Calculated properties

Compound; Symmetry; Case; Functional; Remark; Work function Φ [eV]
HfGeS; P4/nmm; (100) facet, 3.6 Å thick film; r2SCAN meta-GGA; -; 4.52
Pt7Ag5; C2/m; (001) surface, 20.6 Å film; r2SCAN+SOC; -; 5.26
Hf2IrSi2; Immm; (100) surface, 3.8 Å film; TM; -; 4.39
NbNi2Sn; Fm-3m; (110) surface, 6.5 Å film; DFT-LDA; -; 4.89
Ir3Co intermetallic; R-3m; (11-20) facet, 6.7 Å thick film; BEEF-vdW; -; 4.85
MgNiSi (magnesium nickel silicide); Pnma; (110) facet, 10.1 Å thick film; r2SCAN+rVV10; -; 4.30
TiNiSi2; -; (100) film, about 11 Å thick (on the ordered crystal's own axes), with Zr for the outermost Ti; DFT (PBEsol); -; 4.22
CoNiCu2 intermetallic; R-3m; (11-20) facet, 3.7 Å thick film; HSE06 hybrid DFT; doubtful: the cells may be in different spin or electronic states, so their differences needn't come from the stated change; 4.20
half-Heusler HfRuSb; -; (110) facet, 17.7 Å thick film; DFT (PBEsol); -; 4.13
Ru5Ni2 intermetallic; R-3m; (10-11) facet, 11.4 Å thick film; r2SCAN meta-GGA; -; 4.74
MgZr intermetallic; -; film with its surfaces parallel to the (001) planes, approximately 10 Å thick, {100} in cubic notation, with zinc replacing the outermost magnesium; HSE06 hybrid DFT; -; 3.72
AuZn2Ga intermetallic; P4/mmm; (110) facet, 12.3 Å thick film; r2SCAN meta-GGA; -; 4.35
Zr3Ir2AuAl3 intermetallic; P-62m; (10-10) facet, 18.9 Å thick film; r2SCAN+SOC; -; 3.96
Mg2La8In intermetallic; C2/m; (001) facet, 15.2 Å thick film; DFT (PBEsol); -; 3.11
Pd5Au7 intermetallic; C2/m; (100) facet, 12.8 Å thick film; rev-vdW-DF2; -; 5.46
TiV5 intermetallic; -; film with its surfaces parallel to the (110) planes, approximately 14 Å thick, {211} in cubic notation, with chromium replacing the outermost vanadium; HSE06 hybrid DFT; -; 4.25